First-principles data

(2×1)-reconstructed Si(100) surface with one H per dimer atom, of which 6.8 per nm² are then replaced with F, recoil ejection of F from the surface, kick along the outward normal to the F atom, which has 1 F-Si bond to the surface and is outermost, 1.18 nm² cell at 0 K by HSE06 on r2SCAN geometries (remark: the same calculation in r2SCAN missed its lab check on differences between elements' cohesive energies) => unrelaxed binding energy of F (cost of removal as a neutral atom, all atoms fixed) 5.61 eV